At the r2SCAN level, the palladium zinc antimonide Pd9ZnSb2 (P4/mmm) shows a ρλ figure of merit along the worst transport axis of 43.5 ×10⁻¹⁶ Ω m². According to r2SCAN, intermetallic CaAu8Al2 (C2/m) has a ρλ figure of merit along the worst transport axis of 26.8 ×10⁻¹⁶ Ω m².